Crystal	Case	Method	Remark	Result
α-cristobalite SiO2(101) with 4.9 single Si-OH groups per nm²	reaction O-Hf(NEtMe)3* + glycol → O-Hf(NEtMe)2(OCH2CH2OH)* + HNEtMe (co-reactant's ligand exchange; following O-H* + Hf(NEtMe)4 → O-Hf(NEtMe)3* + HNEtMe; the grafted Hf is bonded to one O and one OH of the surface), surface cell area 1.63 nm²	ωB97M-V//r2SCAN+rVV10	not checked against measurements	energy of adsorption before reaction, with negative values for bound states -1.03 eV; overall reaction energy, from separated reactants to separated products -0.92 eV; best-site reaction energy including product desorption, from separated reactants to separated products (best of the sites found) -1.26 eV; ΔE_rxn from the separated reactants to the adsorbed products, prior to desorption -1.81 eV; desorption energy E_des (gaseous product) 0.89 eV
chlorine-terminated Si(001)-2×1 surface with SB steps in the rebonded configuration	reaction Ge2H6(g) + Cl* → GeH3* + GeH3Cl(g) (exchange with a surface group; the two bonds swap partners) at a surface Si atom that is rebonded to a step, surface cell area 4.73 nm²	r2SCAN+rVV10	not checked against measurements	energy of adsorption before reaction, with negative values for bound states -0.33 eV; best-site reaction energy including product desorption, from separated reactants to separated products (best of the sites found) 0.11 eV
adsorbate-free Ge(001)-(2×1)	reaction PH3(g) → PH2* + H* (dissociative adsorption; PH2 goes to the Si atom and H to the Ge atom) at the two atoms of one dimer (bare Ge and bare Si), surface cell area 2.56 nm²	rev-vdW-DF2//r2SCAN+rVV10	not checked against measurements	energy of adsorption before reaction, with negative values for bound states -1.02 eV; E(product) − E(separated reactants) -1.51 eV
H/Ge(110) surface, H-covered everywhere but the reaction site	reaction GeH3C4H9(g) → GeH2C4H9* + H* (dissociative adsorption) at two bonded surface atoms (bare Ge and bare Ge), surface cell area 1.36 nm²	HSE06-D3(BJ)//r2SCAN+rVV10 with a ωB97M-V cluster correction	not checked against measurements	energy of adsorption before reaction, with negative values for bound states -0.69 eV; E(product) − E(separated reactants) -2.05 eV